DFT results

r²SCAN+D3(BJ) gives ordered SnS0.75SeTe0.25 in P3m1 (-3% uniaxial deformation along [0001]) a DOS within ~0.4 eV of EF of 0.106 states/eV per atom, an E_strain of 2.449 meV atom⁻¹ and a uniaxial tensile stress (negative in compression) of -0.976 GPa.
rev-vdW-DF2 gives I4PbSn in R-3m an elastic stiffness constant C33 of 19.60 GPa, an elastic stiffness constant C44 of 6.69 GPa and an isotropic Poisson ratio (VRH) of 0.285.
PET-OMat-S (machine-learned potential) predicts that GaAl5P3As3 in P3m1 has a cell volume per atom of 22 Å³/atom.
MS2 gives a 2D form of Cd2ClP (+2.4% in-plane uniaxial strain perpendicular to the shortest lattice vector, other dimensions fixed) a calculated VBM–CBM gap of 0.2 eV.